When the Fe(Zn) defect in BaZn2O3 (Immm) is calculated with r2SCAN with HSE06 band edges, the unpaired electrons (charge +2) is 4, the unpaired electrons (charge +1) is 5 and the unpaired electrons (charge 0) is 4.
We ran r2SCAN meta-GGA on the Rb2Zn3S4(011) surface (Ibam) (terminated by ZnS over Rb, from the bulk band edges) and found that its ionization potential is 5.55 eV.